Calculations on a surface Zn atom (bonded to 3 O, and to N of the adsorbate; 0.1 Å above the adsorbate-free surface's top heavy atom; one of 2 alike) beside the adsorbed product of the step ZrCp(NMe2)3 → Zr(C5H5)(NMe2)2* + NMe2* on pristine wurtzite ZnO(10$\bar{1}$0) (coverage = 0.75/nm2) with HSE06 ΔSCF on r²SCAN+rVV10 geometries (remark: its lab check passed, but had no case like this; the product may have lower forms) yield a zinc 2p3/2 core-electron binding energy shift (ΔCEBE) from the same level in the substrate of -0.21 eV.